Computed values

At the HSE06 ΔSCF on r²SCAN+rVV10 geometries level, a Cl atom (bonded to Sn; Cl-Sn 2.34 Å; one of 2 alike) of intact adsorbed SnCl4 on OH-terminated amorphous Al₂O₃ (7.2 OH nm⁻²) (coverage 0.90 per nm²) (remark: its lab check passed, but had no case like this; one small patch, and a learned potential made the glass; the surface is metastable, as it has a lower form) shows a binding energy E_b of the chlorine 2p3/2 level with respect to the vacuum level of the surface without adsorbates (calibrated to one measured line) of 203.44 eV.
According to PBEsol, the band of the Ge-Cl stretch of Cl bonded to Ge (one mode per cell) at the reacting site before the step Cl* + H* → HCl(g) (at the two atoms of one dimer (Ge-Cl and Ge-H)) on otherwise clean Si(001)-2×1 (2.4 nm² cell) has an average interatomic distance in the bonds that stretch of 2.189 Å.
According to r²SCAN+rVV10, the reaction [C5H14NSi]* + HfCl4 → Cl* + [C5H14NSi]HfCl3* at a full inhibitor layer of (dimethylamino)trimethylsilane (bound by SiMe3(NMe2) → SiC5H14N* + ½ H2; 0.9 per nm²) on bare NiSi(010), in the setting Pnma, whose b is the shortest axis (1.13 nm² cell) (remark: the slab has a lower form) has a Bader atomic charge of the Si atom taking part in the reaction, at the transition state of 0.29 e, a Bader atomic charge of the N atom taking part in the reaction, at the transition state of -1.49 e, a Bader atomic charge of the Hf atom taking part in the reaction, at the transition state of 2.41 e and a Bader atomic charge of the Cl atom taking part in the reaction, at the transition state of -0.67 e.
At the LAK + Landauer transport level, asymmetric high-angle grain boundary in bcc Mo, Σ33 (-2 -13 5)/(-3 -3 2), 33.6°, with interstitial C impurity (site ranked 8 of 76 from the most stable by a learned potential, 0.72 solute atoms per nm²) (remark: the same calculation in r2SCAN missed its lab check on pure metals' clean boundaries) shows an excess specific resistance relative to the clean boundary of -0.003 fΩ m², a RA of 0.884 fΩ m², a mean probability of electron backscattering into the (-2 -13 5) grain for incidence from that grain of 51.2 %, a mean probability of electron backscattering into the (-3 -3 2) grain for incidence from that grain of 50.6 % and a Landauer conductance per unit area of 0.5758 ×10¹⁵ S/m².
According to r²SCAN+rVV10, rock salt Zn0.67Mg0.33O with uncompensated vacancies on 2.08% of the O sites (stress-free, one quasi-random Zn32Mg16O47 cell) has a cell volume normalized per cation site of 18.95 Å^3.
At the ωB97M-V//PBE0-D3(BJ) level, the gas-phase reaction BiH2(OMe) → BiH + MeOH (remark: not checked against measurements; spin-orbit coupling is treated only roughly) shows a reaction enthalpy at 298 K of -0.2 kJ mol⁻¹, a free energy change ΔG for the reaction at 298 K, 1 bar of -40 kJ mol⁻¹, a free energy change ΔG for the reaction at 500 K, 1 bar of -67 kJ mol⁻¹ and a free energy change ΔG for the reaction at 700 K, 1 bar of -94 kJ mol⁻¹.
At the CCSD(T)//ωB97X-D3(BJ) level, ion-pair production in the gas phase (e + LaH₂(NH₂) → LaH(NH₂)⁺ + H⁻ + e) (remark: not checked against measurements) shows a thermochemical threshold E_th(0 K) of 7.38 eV.
At the rev-vdW-DF2//r²SCAN+rVV10 level, a neutral Y atom on Ga's site in H-covered 2×2 GaN(0001) with adsorbed N adatoms (1.05 nm² cell) (remark: r2SCAN+rVV10 missed its lab check) shows a segregation energy from the fifth atomic layer to the top atomic layer (a covered site) (negative if favourable) of 0.37 eV, a segregation energy from the fifth atomic layer to the top atomic layer (a site that bears an adatom) (negative if favourable) of -1.43 eV and an E_seg (atomic layer 5 → 3, negative if favorable) of -1.31 eV.
At the HSE06 on r²SCAN geometries level, an In atom (neighbours O at 2.10, 2.16, 2.17, 2.18, 2.23 and 2.30 Å; nearest metal Zn at 3.11 Å; 3.36 Å from the defect) at interstitial H (charge 0; as H on metal; nearest metals Zn at 1.7 Å, In at 1.8 Å, Zn at 2.7 Å, Ga at 3.3 Å and In at 3.4 Å) in amorphous In-Ga-Zn oxide (In:Ga:Zn = 1:1:2) (remark: a learned potential made the glass; the structure isn't a minimum in HSE06; this form is never the stable one in HSE06) shows a s-projected atomic spin population (PAW sphere) of -0.004 electrons, an on-site p spin magnetisation within the PAW radius of -0.004 electrons and a d-orbital spin population in the atom's PAW sphere of 0.001 electrons.
At the scalar-relativistic CCSD(T) level, the lithium–copper neutral-atom pair in isolation (lowest electronic state found, relative to the separate atoms) (remark: not checked against measurements) shows a pair potential V(r) at r = 1.3 Å of 2.994 eV, a pair potential V(r) at r = 1.4 Å of 1.488 eV, a pair potential V(r) at r = 1.5 Å of 0.408 eV, a pair potential V(r) at r = 1.6 Å of -0.377 eV and a pair potential V(r) at r = 1.8 Å of -1.347 eV.
According to harmonic transition-state theory on RPBE//rev-vdW-DF2, the reaction Co(tmeda)(C2H5)Cl* → Co(tmeda)(C2H4)Cl* + H* on Al/Co-terminated CoAl(110) (tmeda: tetramethylethylenediamine) (remark: the program warned about an electronic state) has a log10 of the forward rate constant in s⁻¹ at 200 °C of 10.0, a log10 of the forward rate constant in s⁻¹ at 300 °C of 10.5 and a log10 of the forward rate constant in s⁻¹ at 400 °C of 10.9.
At the LAK on r²SCAN geometries level, an O atom (bonded to 1 In and 3 Ga; to 1 In and 2 Ga without the defect; 3.75 Å from the defect) at an O vacancy (charge +2; the missing O was bonded to 2 In and 2 Ga; nearest metals In at 2.1 Å, Ga at 2.4 Å, Ga at 2.5 Å, In at 2.5 Å and Ga at 3.6 Å) in amorphous In-Ga oxide (In:Ga = 1:2) (remark: such values missed their lab check; a learned potential made the glass) shows a ¹⁷O QCC (C_Q) of 2.70 MHz.
At the r2SCAN level, an O atom (bonded to 3 In and 1 Zn; 3.10 Å from the defect) at an O vacancy (charge +2; the missing O was bonded to 1 In, 1 Ga and 2 Zn; nearest metals Ga at 2.4 Å, In at 2.5 Å, Zn at 2.5 Å, Zn at 2.8 Å and Ga at 3.2 Å) in low-density a-InGaZnO₄ model with ρ = 5.53 g·cm⁻³ (remark: not checked against measurements; a learned potential made the glass; without the cell's charged background, about 0.2 eV higher per unit of positive charge; with the core hole its sign may differ) shows a ΔE_B(O 1s, initial state) with respect to the pristine-film O average of -0.25 eV and an initial-state ΔBE(O 1s) vs. the same atom without the defect of 0.25 eV.
At the r²SCAN + T-matrix and Boltzmann transport level, Pt replacing Ga (Pt_Ga) in beta-Ga₂O₃ (octahedral Ga site, charge +1, no free-carrier scattering, 1e20 defects/cm³) (remark: this method missed its lab check on dopants that give free carriers; the defect's scattering is probably a little low; the longest shear waves are probably too slow) shows a defect contribution to the mean phonon scattering rate at 1 THz of 0.38 ns⁻¹.
At the r²SCAN ΔSCF on r²SCAN+rVV10 geometries level, a Zn atom (in HOZn; bonded to O, and to 2 O of the surface) of the adsorbed product of the step O-ZnEt* + H2O → O-Zn(OH)* + C2H6 (earlier: ZnEt2 binds at O-H and loses Et as C2H6) on hydroxylated wurtzite ZnO(0001) surface with 5.6 OH per nm² in bridge sites (coverage 0.92 per nm²) (remark: its lab check passed, but had no case like this; the slab has an unscreened polarization field; the product may have lower forms) shows a final-state contribution to the Zn 2p3/2 core-level shift relative to the substrate peak of 0.11 eV.
At the r2SCAN level, Nb replacing Ga (Nb_Ga) in GaN (net spin 0 μB at charge +2 and 1 μB at charge +1) (remark: this method missed its lab check) shows a double donor level (+/2+) above E_v of 1.91 eV and a double donor level (+/2+) below E_c of 0.46 eV.